First-principles data

* Ta2Zn3Pt3 in Pmc21, 2 + 2 superlattice: r2SCAN meta-GGA average distance between Pt and its 12 nearest neighbours 2.808 Å